| Formula | Symmetry | System | Method | Remark | Result |
|---|---|---|---|---|---|
| ZrF4 (β polymorph), (-111) surface | - | reaction Zr(C2H5)3* + F* + C2H6(g) → Zr(C2H5)4* + HF(g) at a top Zr atom (originally bonded to 6 F), simulation cell with a 1.80 nm² cross-section parallel to the surface | RPBE//r2SCAN+rVV10 | not checked against measurements | ΔE of ligand uptake 3.08 eV |
| antiparallel bilayer of MgBr2 on SnSe2 halfway between AbC AcB and AbC BaC stacking | - | anion positions in capital letters, lowest plane first, strained to remove the lattice mismatch | HSE06-D3(BJ) on r2SCAN+rVV10 geometries | not checked against measurements | out-of-plane potential difference (top minus bottom, in vacuum) 83.4 mV |
| Si3N4 (amorphous, surface NH2: 4.3 nm⁻², surface NH: 4.3 nm⁻²) | - | etch step (*N)3Si(NH2) + HF(g) + NH3(g) → (*N)3SiF + NH3(g) + NH3(g) (HF replacing NH2, with NH3 as the proton's relay), four-coordinate Si site, Si-N = 1.73/1.73/1.79/1.79 Å in the initial state, 1.73 Å bond dissociates, 1.16 nm² periodic cell | HSE06-D3(BJ)//r2SCAN+rVV10 | r2SCAN+rVV10 missed its lab check on barriers; its edge-sharing tetrahedra may be unusually reactive; one patch of a glass that a learned potential made; one site of one small amorphous model; the surface is metastable, as it has a lower form | barrier height relative to the separated reactants -0.25 eV; E_a,rev (from adsorbed products) 1.37 eV |
| dried non-crystalline SiO2 with strained, surface-exposed Si and an areal density of 1.4 free OH per nm² | - | band of the symmetric Si-C stretch of CH3 bonded to Si (mixed with the motion of the slab's own bonds; symmetric Si-O stretch of O bonded to two Si; one mode per cell) at the reacting site after the step O-H* + SiMe3(NMe2) → O-SiMe3* + HNMe2, cell covering 1.5 square nanometres | rev-vdW-DF2 | one small patch, and a learned potential made the glass; the product may have lower forms | average length of the stretching bonds 1.870 Å |
| initially bare tetragonal SrTiO3(001), TiO2-ended, after adsorbing 2.5 HF per nm² | - | removal of one surface atom as SrF2(g), 1.21 nm² cell | HSE06//r2SCAN+rVV10 | not checked against measurements; a rebuilt layer, which a real surface needn't reach; an upper bound | lowest removal energy found among the sites, with any ligands supplied by the surface 4.14 eV |
| In-Ga-Zn oxide (amorphous, 2:3:1 metal atomic ratio) | - | In atom (bonded to 6 O; 3.90 Å from the defect) at interstitial H (charge -1; as H on metal; nearest metals In at 1.8 Å, Ga at 1.9 Å, In at 2.5 Å, Zn at 2.6 Å and In at 3.2 Å) | DFT-r2SCAN | such values missed their lab check, which had only other elements; a learned potential made the glass; usually not the lowest form at this charge | ¹¹⁵In NMR quadrupolar coupling parameter C_Q 194 MHz; EFG asymmetry parameter η 0.74 |
| GeSe (amorphous) | - | reaction Ge-Se + CH3OH → Ge-OCH3 + H-Se of one molecule with one Ge-Se bond, at one Ge–Se bond taken as typical, 2.4 Å long and at 96° to the leaving atom's other bond, attacked Ge coordinated to 2 Se and 2 Ge, leaving Se to 2 Ge | PBE0-D3(BJ) on r2SCAN+rVV10 geometries | a learned potential made the glass | computed band gap E_g at Γ of the pristine host (no molecule present) 1.97 eV; computed supercell band gap at Γ with the unreacted molecule nearby 1.92 eV; computed Γ-point band gap of the cell at the transition state 1.95 eV |
| polar Pca2₁ phase of HfO2 with 3.12 cat.% Y and 3.12 cat.% V | - | fully relaxed Hf30YVO64 supercell, one special quasi-random structure | DFT-HSE06 | - | ⟨ε^S⟩, static relative permittivity 23.3; static dielectric tensor component ε_11 at fixed strain, with 1 along the long axis a 19.9; static relative permittivity ε_r along the b axis at constant strain 25.4; low-frequency dielectric constant along [001], the polar axis, at constant strain 24.5 |
| wurtzite-type GaN with beryllium substituted on 12.5% and tin on 12.5% of the cation sites | - | cell relaxed to zero stress, single Ga36Be6Sn6N48 SQS, lowest-energy polarization inversion path found with no imposed uniformity, 48 f.u. | DFT-PBEsol | not checked against measurements | ferroelectric switching barrier 103.8 meV per formula unit |
| Ce-alloyed polar Pca2₁ ZrO2 with Ce on 6.25% of cation sites | - | (001) film, +3% biaxial strain, Zr30Ce2O64 SQS cell, homogeneous polarization switching via Pbcm with O crossing the cation planes | DFT-r2SCAN | the same calculation in r2SCAN+rVV10 missed its lab check; real films switch at far lower fields | intrinsic switching field from the maximum slope of the energy path, forward 14.4 MV/cm; intrinsic coercive field from max. dE/dP along the path, backward switching 14.4 MV/cm |
| HfZrO4 | Pc | N on O's site, on the O site with 2 Hf + 1 Zr neighbours at a mean 2.11 Å, net spin 0 μB at charge +1 and 1 μB at charge 0 | HISS | a lower electronic state was found; one charge is never the lowest (negative U); from an extrapolated curve; such values missed their lab check | Franck–Condon energy E_FC in final charge state 0, from the ground-state geometry of initial charge state +1 4.81 eV |
| m-hafnium oxide | - | N_O–Ta_Hf center, O site with 4 Hf ligands, mean bond length 2.20 Å, net spin moment 1 μB when the charge is -1 and 2 μB when it is -2 | DD-r2SCAN | the pair isn't bound at some charges | configuration-coordinate difference ΔQ between the q = -1 and q = -2 equilibrium geometries 1.30 amu^½ Å; largest shift in atomic position between the relaxed -1 and -2 charge states 0.10 Å |
| In-Ga-Zn oxide (amorphous, 2:1:3 metal atomic ratio) | - | Zn atom (bonded to 4 O; to 5 O without the defect; 2.31 Å from the defect) at an O vacancy (charge 0; the missing O was bonded to 2 In and 1 Zn; nearest metals In at 2.0 Å, Zn at 2.3 Å, In at 2.6 Å, Zn at 2.6 Å and In at 3.0 Å) | DFT-r2SCAN | such values missed their lab check; a learned potential made the glass; it may ionize in a larger cell | nuclear quadrupole coupling constant C_Q of ⁶⁷Zn -21.1 MHz; EFG asymmetry parameter η 0.23 |
| bare Ta(110) | - | ordered monolayer of the amine C6H7N (R-NH2 → RNH2*, R = phenyl), 4.35 molecules per nm², 2 per cell | optB88-vdW on rev-vdW-DF2 geometries | not checked against measurements; noisy by about 0.05 eV | substrate workfunction (WF) before SAM deposition 5.00 eV |
| gas-phase oxidative addition Ir(C2H4)(acac) + CH3CH2I → Ir(C2H4)(C2H5)(acac)I | - | acac: acetylacetonate | PW6B95-D3(BJ)//ωB97X-D3(BJ) | the same calculation in ωB97M-V missed its lab check on transition metals' reaction enthalpies | ΔH_r(T = 298 K) -216.0 kJ mol⁻¹ |
| ZnO(10-10) (wurtzite), fluorinated, 11.9 F per square nanometre | - | surface Zn atom (bonded to 3 O, and to F of the adsorbate; 2.6 Å below the adsorbate-free surface's top heavy atom) beside reacted HF (split into F (on Zn) and H (on O)), adsorbed at a surface density of 0.75 × 10¹⁴ per cm² | HSE06 ΔSCF on r2SCAN+rVV10 geometries | its lab check passed, but had no case like this; the surface is metastable, as it has a lower form; other products may be lower | Zn 2p3/2 BE shift from the substrate signal 0.07 eV |
| NiCp(NO) adsorbed on Si-terminated NiSi2(111) precovered with 15.6 Ni per nm² | - | 1.15 nm² of surface per periodic cell | rev-vdW-DF2 | this method missed its lab check on clean surfaces | adsorbate binding energy (negative = attractive) -2.58 eV |
| reaction MoCp2Cl2* → Mo(cyclo[CCHCHCHCH])CpCl2* + H* on Mo(110) precovered with 3.4 C2H5 per nm² | - | 1.75 nm² of surface per periodic cell | RPBE//rev-vdW-DF2 | any barrier to entering the layer is left out; further bonds break past the saddle | apparent activation energy relative to the gas-phase reactant 0.52 eV |
| hexagonal ruthenium | P63/mmc | Ar_i, p(Ar) = 1 bar, compound formation neglected | PBEsol on rescaled r2SCAN geometries | not checked against measurements; the small cell strains the interstitial, raising its energy | log10 of the argon solubility (atoms per host atom) at 100 °C -193.7; log10 of the argon solubility (atoms per host atom) at 400 °C -110.6; log10 of the argon solubility (atoms per host atom) at 800 °C -72.1 |
| gallium nitride | - | Ca_Ga–F_i center, charge -1, C1 symmetry, local vibrational mode: the 5th highest of 9, mostly of atoms other than the defect's F, in a phonon gap | DFT-r2SCAN | its lab check passed, but had no case like this | harmonic wavenumber 490 cm-1; ν̃_harm (¹⁴N → ¹⁵N at an N 2.36 Å from the defect F) 481 cm-1 |
| In-Ga-Zn oxide (amorphous, 3:2:1 metal atomic ratio) | - | O atom (bonded to 3 In and 1 Ga; 3.64 Å from the defect) at an O vacancy (charge +2; the missing O was bonded to 3 In and 1 Ga; nearest metals In at 2.3 Å, In at 2.4 Å, Ga at 2.4 Å, In at 2.5 Å and Ga at 3.7 Å) | DFT-r2SCAN | not checked against measurements; a learned potential made the glass; without the cell's charged background, about 0.2 eV higher per unit of positive charge; with the core hole its sign may differ | initial-state O 1s core-level binding energy shift relative to the O average in the defect-free film 0.55 eV; change in the atom's initial-state O 1s binding energy on introducing the defect 0.18 eV |
| gallium arsenide | - | B_Ga–V_Ga center, charge -1, Cs symmetry, local vibrational mode: the 2nd highest of 3 | PBEsol at r2SCAN's lattice | - | ω_harm (64-site cell, 1 k-point) 487 cm-1 |
| tetragonal (P42/nmc) phase of Hf0.5Zr0.5O2 with cation-site La on 3.12% of cation sites and anion-site H on 1.56% of anion sites | - | fully relaxed Zr16Hf15LaO63H supercell, one special quasi-random structure | r2SCAN+rVV10 | - | effective coordination number of oxygen 3.3; average bond length of O 2.147 Å; effective coordination number of hydrogen 2.8; average bond length of H 2.117 Å |
| polar orthorhombic (Pca21) ZrO2 with Ge on 3.12% of the cation sites and Sn on 3.12% of the cation sites | - | stress-free, one quasi-random Zr30GeSnO64 cell | DFT-r2SCAN | not checked against measurements | lattice parameter a 5.309 Å; lattice constant b 5.061 Å; c-axis lattice constant 5.092 Å |
| aqueous conversion of [Ca(C2H7O7P2)(H2O)5]⁺ (distorted pentagonal bipyramidal, singlet, ligand bound by 2 phosphoryl O, protonated at alcohol O and phosphoryl O ×3) to [Ca(C2H7O7P2)(H2O)6]⁺ (capped trigonal prismatic, singlet, ligand bound by 1 phosphoryl O, protonated at alcohol O and phosphoryl O ×3) | - | balanced by liquid water; ligand, in any protonation state: 1-hydroxyethane-1,1-diphosphonate | ωB97M-V/SMD//B3LYP-D4 with no outer waters | not checked against measurements | standard-state Gibbs free energy change (25 °C) 13.7 kJ mol⁻¹ |
| pristine Al(111) | - | ordered monolayer of the carboxylic acid C13H10O2 (R-COOH → RCOO* + ½ H2, R = biphenyl-4-yl), 1-molecule cell, 3.63 molecules/nm² | rev-vdW-DF2 | this kind of calculation missed its lab check; such changes were mostly too negative; a thicker slab binds a little more weakly | work function difference (coated minus uncoated) -1.25 eV |
| bare Ir(111) surface | - | band of the antisymmetric Si-C stretch of CH3 bonded to Si (mixed with the rock of CH3 bonded to Si; 2 modes per cell) at the reacting site after the step SiHMe3 → SiMe3* + H*, cell covering 1.0 square nanometres | rev-vdW-DF2 | such values missed their lab check in r2SCAN+rVV10; the product may have lower forms | intensity-weighted mean harmonic frequency 655 cm-1 |
| Al(N(CH3)2) adsorbed on Al/Rh-terminated RhAl(110) precovered with 15.8 Al per nm² | - | 1.01 nm² cell | rev-vdW-DF2 | this method missed its lab check on clean surfaces; the surface itself rearranges | formation energy ΔE_f with respect to solid aluminum and gaseous CH4, NH3 and H2 0.97 eV; change in adsorption energy relative to the clean surface (positive = weaker binding) 1.03 eV |
| wurtzite cadmium selenide | P63mc | K_Cd | DD-RSH-CAM | - | nearest-neighbour distance d_NN of K (neighbour: Se), charge +1 3.02 Å; potassium displacement from the lattice site in the +1 charge state 2.07 Å; nearest-neighbour distance d_NN of K (neighbour: Se), charge -1 2.99 Å; potassium displacement from the lattice site in the -1 charge state 0.62 Å |
| the reaction Ti(CH3)2Cp2* + H* → Ti(CH3)2(Cp)* + CpH* on Si-terminated C49-TiSi2(021) (axes a < c < b) | - | - | harmonic transition-state theory on RPBE//rev-vdW-DF2 | the saddle is only one stage's, and another may be higher; the barrier may be far too high, as the path may not begin at the reactant's lowest pose; DFT didn't follow the whole path | log10(k_f/s⁻¹) at 200 °C, per site at unit coverages -11.6; log10(k_f/s⁻¹) at 300 °C, per site at unit coverages -7.2; log10(k_f/s⁻¹) at 400 °C, per site at unit coverages -4.1; log10 of the reverse rate constant in s⁻¹ at 300 °C, per site at unit coverages -3.1 |
| V_N defect in the interface region of Si3N4 on Si(111) | - | 3-coordinated site (all Si) in amorphous Si3N4, 1.2 Å away from interface 1 | HISS | one site in one model; the defect moves or rebonds away from this site; the same calculation in HSE06 missed its lab check | U_eff = E(q+1) + E(q−1) − 2E(q) at q = 0 -1.75 eV |
| Si(110), with one F on each top Si atom | - | etch step (*Si)(*SiF)2SiF + Cl2(g) → (*Si)(*SiF)SiClF + *SiClF (Cl2 breaking the Si-Si chain bond), 1.25 nm² cell | HSE06-D3(BJ)//r2SCAN+rVV10 | not checked against measurements; other bonds change too | relative energy of the product at the best site found (separated reactants as zero) -2.04 eV |